Relaxed structures from a DFT study of an O vacancy near the interface of Al2O3 on Ge(001)

They can include metastable forms and reference structures, such as a clean host or a free molecule. Learned potentials proposed many of the starting structures, and made any amorphous part.

A reaction's end (Al52Ge96H5O89, charge +1), relaxed in HSE06:
242
Lattice="11.3521 0 0 0 11.3521 0 0.9681 0.4424 29.8057" pbc="T T T"
O 8.534 8.709 0.08
Ge 2.033 1.952 0.526
Ge 4.363 4.218 0.509
Ge 4.999 10.571 0.453
Ge 7.447 1.428 0.678
Ge 10.581 4.887 0.752
Ge 1.062 6.55 0.82
Ge 7.451 7.438 0.843
Ge 9.865 9.701 0.874
Ge 3.331 0.325 1.905
Ge 5.956 2.935 1.93
Ge 0.288 3.043 1.932
Ge 3.061 5.749 1.968
Ge 5.83 8.807 1.993
Ge 8.834 5.858 2.121
Ge 0.23 8.483 2.082
Ge 8.761 0.076 2.174
Ge 1.741 10.136 3.227
Ge 4.456 7.267 3.34
Ge 10.268 1.564 3.387
Ge 7.32 4.415 3.377
Ge 4.617 1.606 3.511
Ge 1.745 4.321 3.475
Ge 7.33 10.021 3.544
Ge 10.175 7.246 3.631
Ge 0.351 0.153 4.779
Ge 8.788 2.989 4.783
Ge 5.923 5.871 4.784
Ge 3.073 8.702 4.766
Ge 5.973 0.147 4.912
Ge 3.152 2.966 4.913
Ge 0.304 5.765 4.876
Ge 8.763 8.671 4.978
Ge 1.687 7.267 6.239
Ge 4.509 10.074 6.244
Ge 1.72 1.542 6.287
Ge 7.405 1.585 6.276
Ge 4.55 4.45 6.26
Ge 10.202 4.379 6.254
Ge 7.332 7.223 6.304
Ge 10.244 10.132 6.254
Ge 3.135 0.13 7.691
Ge 8.832 0.183 7.691
Ge 0.272 2.979 7.669
Ge 5.969 3.017 7.668
Ge 8.797 5.809 7.672
Ge 3.121 5.86 7.663
Ge 0.267 8.674 7.667
Ge 5.926 8.68 7.68
Ge 4.553 1.578 9.096
Ge 10.23 1.594 9.12
Ge 1.693 4.426 9.079
Ge 7.399 4.403 9.094
Ge 4.522 7.27 9.092
Ge 10.196 7.25 9.102
Ge 1.696 10.082 9.075
Ge 7.379 10.101 9.083
Ge 5.979 5.856 10.449
Ge 6.004 0.193 10.526
Ge 11.673 0.172 10.483
Ge 3.085 2.974 10.5
Ge 8.801 2.999 10.528
Ge 11.643 5.85 10.525
Ge 3.087 8.67 10.489
Ge 8.773 8.674 10.522
Ge 4.551 4.436 11.808
Ge 4.507 10.106 11.85
Ge 10.244 4.396 11.935
Ge 7.333 7.241 11.943
Ge 10.232 10.142 11.86
Ge 1.678 1.561 11.987
Ge 7.43 1.595 11.997
Ge 1.686 7.305 11.967
Ge 3.167 5.821 13.249
Ge 5.935 3.088 13.28
Ge 8.817 5.824 13.314
Ge 5.853 8.694 13.29
Ge 11.615 8.803 13.347
Ge 11.553 2.923 13.432
Ge 3.147 11.472 13.356
Ge 8.952 11.543 13.377
Ge 1.794 4.367 14.64
Ge 7.354 10.124 14.556
Ge 4.65 1.539 14.68
Ge 10.16 7.365 14.687
Ge 7.449 4.36 14.758
Ge 4.464 7.24 14.768
Ge 1.666 10.193 14.885
Ge 10.121 1.669 15.087
Ge 11.731 5.937 15.821
Ge 6.454 0.533 15.914
Ge 6.256 6.081 15.998
Ge 8.516 8.63 16.039
Ge 3.119 2.83 16.072
Ge 2.752 8.389 16.174
Ge 7.95 2.498 16.329
Ge 0.589 0.52 16.444
O 7.437 7.283 16.684
O 1.426 7.138 16.847
O 1.782 1.93 17.039
H 11.028 5.241 17.006
H 5.938 11.478 17.277
O 6.439 3.179 17.36
O 8.995 9.575 17.403
O 3.613 3.523 17.634
O 3.441 9.036 17.611
O 5.79 5.841 17.733
O 11.694 11.027 17.935
O 8.738 2.313 18.02
O 6.409 9.145 18.221
Al 5.279 4.192 18.385
Al 1.867 3.136 18.551
Al 1.003 6.663 18.571
Al 6.585 7.335 18.551
Al 4.726 9.124 18.733
O 1.728 5.042 18.776
Al 7.1 2.379 18.933
O 11.426 3.074 18.928
Al 8.243 9.374 18.99
O 5.81 1.25 19.055
O 10.748 6.198 19.308
O 8.134 7.59 19.39
H 1.455 7.933 19.405
Al 9.897 2.201 19.467
Al 11.244 10.487 19.502
O 5.068 7.651 19.627
O 6.63 3.874 19.749
O 4.386 4.715 19.821
O 10.059 9.207 19.797
O 4.392 10.395 19.922
Al 11.199 4.555 20.006
O 7.599 10.597 20.113
Al 5.928 11.313 20.111
O 2.485 2.987 20.227
O 10.523 0.64 20.302
O 8.17 1.797 20.319
Al 2.728 4.898 20.323
Al 9.805 7.46 20.303
O 9.793 3.675 20.653
O 1.312 10.699 20.713
Al 5.626 4.348 21.128
O 3.004 6.509 21.139
Al 3.05 10.46 21.106
O 1.057 4.971 21.238
Al 4.565 7.437 21.32
Al 8.063 11.648 21.548
Al 8.432 3.064 21.568
Al 11.617 0.496 21.718
O 5.681 6.035 21.69
O 11.18 7.4 21.68
O 6.233 0.455 21.829
O 8.803 6.963 21.796
Al 2.734 2.39 21.883
Al 1.403 6.602 21.9
O 3.421 0.633 22.022
O 3.48 8.965 21.998
O 4.569 3.241 22.073
O 6.222 8.381 22.165
O 0.956 1.937 22.348
O 7.306 4.161 22.326
Al 7.109 6.861 22.262
O 8.842 1.596 22.558
O 8.31 10.302 22.803
Al 4.93 0.614 23.009
Al 10.067 7.101 23.037
O 11.225 10.907 23.169
Al 6.727 9.583 23.324
O 2.591 3.239 23.513
O 1.665 6.718 23.569
O 5.143 10.349 23.738
Al 4.311 3.417 23.83
Al 3.816 9.05 23.752
O 7.413 6.386 23.947
Al 9.727 10.238 23.994
Al 0.911 2.697 24.078
Al 7.116 4.536 24.083
O 10.379 5.778 24.216
O 9.977 8.449 24.166
O 4.84 1.779 24.315
Al 8.883 1.814 24.294
O 10.295 2.886 24.401
O 4.424 7.59 24.391
O 7.383 2.728 24.547
O 5.307 4.745 24.516
O 2.588 10.025 24.639
Al 1.03 10.91 24.585
Al 12.119 5.919 24.722
O 7.081 8.975 24.975
O 9.027 11.551 25.007
O 1.31 1.228 25.064
O 0.862 4.235 25.182
Al 9.937 4.383 25.375
Al 4.877 6.311 25.442
Al 7.654 7.313 25.439
O 11.199 10.046 25.58
O 8.153 4.687 25.654
Al 10.708 8.238 25.944
Al 5.185 1.413 26.06
O 12.009 6.973 26.132
O 6.579 11.656 26.192
Al 7.308 3.207 26.309
O 9.059 7.584 26.437
Al 6.429 9.91 26.394
Al 3.223 10.134 26.386
O 3.711 0.563 26.47
O 6.321 6.78 26.499
O 2.74 3.095 26.686
O 3.728 5.859 26.709
Al 8.395 11.646 26.742
Al 2.116 1.434 26.791
O 5.68 2.919 26.799
O 8.522 2.115 26.869
Al 0.887 3.828 26.965
O 10.432 4.038 27.032
O 2.732 8.497 26.969
O 4.85 9.578 26.978
O 1.675 10.961 27.225
Al 2.118 6.83 27.276
O 7.939 9.929 27.372
O 11.916 2.158 27.491
Al 11.252 10.554 27.45
Al 3.405 4.359 27.646
O 9.976 11.725 27.585
O 10.712 8.886 27.651
Al 10.124 2.259 27.764
O 1.731 5.09 27.873
Al 8.996 8.621 27.982
Al 6.377 6.781 28.311
Al 3.857 8.593 28.444
O 6.215 5.16 28.912
O 7.985 7.429 28.921
H 5.511 10.513 28.915
O 2.576 1.349 28.995
O 2.537 7.306 28.978
Al 2.117 11.025 29.001
O 5.235 7.776 29.06
H 10.959 5.053 29.188
O 11.756 10.768 29.302
O 9.555 2.596 29.406
O 3.919 3.769 29.381
O 3.277 9.906 29.452
O 7.281 0.748 29.686

A reaction's end (Al52Ge96H5O89, charge +1), relaxed in HSE06:
242
Lattice="11.3521 0 0 0 11.3521 0 0.9681 0.4424 29.8057" pbc="T T T"
O 8.53 8.709 0.085
Ge 2.03 1.953 0.53
Ge 4.357 4.215 0.512
Ge 5.002 10.571 0.456
Ge 7.445 1.43 0.676
Ge 10.583 4.888 0.758
Ge 1.062 6.551 0.823
Ge 7.452 7.438 0.851
Ge 9.862 9.701 0.878
Ge 3.336 0.33 1.906
Ge 5.958 2.937 1.93
Ge 0.294 3.048 1.939
Ge 3.065 5.755 1.968
Ge 5.837 8.812 1.998
Ge 8.841 5.863 2.127
Ge 0.235 8.487 2.081
Ge 8.765 0.083 2.172
Ge 1.75 10.139 3.225
Ge 4.465 7.271 3.339
Ge 10.276 1.568 3.388
Ge 7.327 4.418 3.377
Ge 4.625 1.608 3.513
Ge 1.755 4.327 3.478
Ge 7.34 10.028 3.547
Ge 10.186 7.251 3.634
Ge 0.365 0.16 4.777
Ge 8.801 2.995 4.782
Ge 5.937 5.878 4.783
Ge 3.088 8.71 4.763
Ge 5.986 0.155 4.914
Ge 3.165 2.974 4.914
Ge 0.319 5.773 4.879
Ge 8.778 8.68 4.979
Ge 1.71 7.276 6.236
Ge 4.524 10.08 6.243
Ge 1.735 1.55 6.287
Ge 7.422 1.593 6.274
Ge 10.217 4.387 6.253
Ge 4.567 4.459 6.258
Ge 7.349 7.23 6.303
Ge 10.263 10.14 6.253
Ge 3.155 0.141 7.689
Ge 8.856 0.196 7.688
Ge 0.291 2.992 7.669
Ge 5.992 3.03 7.663
Ge 8.818 5.818 7.673
Ge 3.146 5.874 7.662
Ge 0.294 8.684 7.66
Ge 5.947 8.69 7.678
Ge 4.576 1.594 9.087
Ge 10.252 1.608 9.121
Ge 1.717 4.443 9.074
Ge 7.421 4.412 9.094
Ge 4.551 7.278 9.095
Ge 10.233 7.259 9.091
Ge 1.719 10.091 9.073
Ge 7.405 10.111 9.076
Ge 0.348 0.188 10.478
Ge 6.034 0.213 10.512
Ge 3.115 2.996 10.489
Ge 8.826 3.015 10.533
Ge 6.013 5.868 10.456
Ge 11.672 5.863 10.526
Ge 3.113 8.681 10.487
Ge 8.819 8.688 10.502
Ge 4.575 4.451 11.812
Ge 4.541 10.127 11.83
Ge 10.273 4.41 11.941
Ge 7.406 7.25 11.924
Ge 10.26 10.159 11.855
Ge 1.707 1.587 11.97
Ge 7.455 1.607 11.996
Ge 1.718 7.317 11.97
Ge 5.933 8.719 13.228
Ge 5.963 3.1 13.283
Ge 3.197 5.835 13.262
Ge 8.875 5.847 13.342
Ge 11.648 8.827 13.34
Ge 3.181 11.507 13.327
Ge 8.981 0.206 13.378
Ge 11.581 2.933 13.428
Ge 1.802 4.378 14.646
Ge 7.393 10.128 14.553
Ge 4.673 1.552 14.682
Ge 4.575 7.281 14.69
Ge 10.232 7.391 14.722
Ge 7.484 4.364 14.762
Ge 1.711 10.233 14.846
Ge 10.147 1.677 15.09
Ge 6.474 0.53 15.912
Ge 11.841 6 15.868
Ge 6.293 6.093 15.985
Ge 2.908 8.465 16.041
Ge 8.547 8.633 16.048
Ge 3.126 2.834 16.066
Ge 7.963 2.497 16.337
Ge 0.606 0.516 16.444
O 1.763 7.113 16.702
O 7.484 7.268 16.7
O 1.783 1.941 17.038
H 11.161 5.419 17.118
H 5.971 11.471 17.279
O 6.445 3.186 17.358
O 8.973 9.593 17.419
O 3.494 9.117 17.529
O 3.617 3.532 17.624
O 5.771 5.857 17.712
O 11.675 11.031 17.935
O 8.726 2.311 18.047
O 6.388 9.142 18.2
Al 5.268 4.198 18.371
Al 1.85 3.159 18.534
Al 1.503 6.908 18.552
Al 6.531 7.344 18.552
Al 4.71 9.161 18.719
O 1.716 5.061 18.764
Al 7.079 2.387 18.943
O 11.401 3.062 18.927
H 9.474 5.7 18.922
Al 8.181 9.389 18.985
O 5.753 1.298 19.077
O 8.063 7.599 19.416
Al 9.88 2.148 19.489
O 10.208 5.938 19.498
Al 11.217 10.443 19.487
O 5.012 7.673 19.613
O 6.633 3.905 19.737
O 4.37 4.711 19.812
O 9.972 9.224 19.826
O 4.357 10.411 19.921
Al 11.174 4.47 20.068
O 7.521 10.596 20.116
Al 5.871 11.356 20.129
O 2.452 2.994 20.225
O 10.491 0.6 20.298
O 8.117 1.772 20.339
Al 2.708 4.889 20.322
Al 9.691 7.515 20.382
O 9.824 3.535 20.742
O 1.278 10.673 20.712
Al 5.611 4.345 21.118
Al 3.014 10.449 21.103
O 1.022 4.986 21.232
O 2.996 6.49 21.161
Al 4.541 7.445 21.32
Al 8.408 3.009 21.61
O 11.103 7.388 21.619
Al 8.014 11.618 21.56
Al 11.584 0.472 21.713
O 5.661 6.033 21.674
Al 1.355 6.643 21.829
O 6.188 0.447 21.853
Al 2.705 2.377 21.873
O 8.732 7.046 21.877
O 3.387 0.623 22.022
O 3.442 8.959 21.998
O 4.549 3.238 22.065
O 6.147 8.379 22.186
O 0.926 1.919 22.336
O 7.291 4.142 22.334
Al 7.048 6.87 22.308
O 8.799 1.542 22.588
O 8.268 10.271 22.808
Al 4.883 0.598 23.028
Al 10.062 7.105 23.05
O 11.193 10.894 23.172
Al 6.682 9.576 23.34
O 2.56 3.233 23.494
O 1.526 6.789 23.515
Al 4.28 3.409 23.82
Al 3.775 9.032 23.755
O 5.1 10.337 23.761
O 7.339 6.369 23.978
Al 9.694 10.226 23.993
Al 0.882 2.688 24.064
Al 7.082 4.516 24.091
O 10.336 5.767 24.216
O 9.975 8.447 24.177
O 4.805 1.776 24.32
Al 8.853 1.794 24.32
O 10.265 2.874 24.398
O 4.37 7.566 24.395
O 5.273 4.728 24.521
O 7.352 2.713 24.557
O 2.558 10.017 24.642
Al 1.002 10.902 24.586
Al 12.086 5.922 24.701
O 7.05 8.962 24.985
O 9.001 11.525 25.02
O 1.29 1.223 25.054
O 0.848 4.237 25.159
Al 9.907 4.374 25.37
Al 4.86 6.3 25.447
Al 7.629 7.302 25.457
O 11.184 10.043 25.595
O 8.126 4.675 25.659
Al 10.698 8.236 25.95
Al 5.165 1.409 26.065
O 11.996 6.962 26.123
O 6.558 11.649 26.203
Al 7.287 3.197 26.319
O 9.043 7.58 26.439
Al 6.407 9.902 26.405
Al 3.2 10.128 26.387
O 3.692 0.556 26.468
O 6.297 6.776 26.514
O 2.724 3.091 26.674
O 3.711 5.852 26.713
Al 2.098 1.43 26.779
O 5.663 2.908 26.814
Al 8.377 11.631 26.756
O 8.514 2.104 26.853
Al 12.224 3.827 26.947
O 10.418 4.034 27.02
O 2.708 8.492 26.97
O 4.826 9.57 26.982
O 1.66 10.962 27.227
Al 2.102 6.821 27.274
O 7.919 9.918 27.381
O 11.901 2.155 27.476
Al 11.238 10.547 27.457
Al 3.385 4.351 27.646
O 9.959 11.717 27.595
O 10.7 8.876 27.658
Al 10.113 2.253 27.758
O 1.711 5.082 27.867
Al 8.984 8.614 27.988
Al 6.364 6.781 28.325
Al 3.841 8.588 28.444
O 6.214 5.157 28.918
O 7.976 7.426 28.931
H 5.504 10.508 28.924
O 2.561 1.353 29.001
O 2.529 7.296 28.976
Al 2.107 11.029 29.001
O 5.22 7.777 29.068
H 10.961 5.05 29.195
O 11.747 10.766 29.302
O 9.541 2.602 29.395
O 3.91 3.77 29.38
O 3.262 9.904 29.45
O 7.282 0.748 29.682
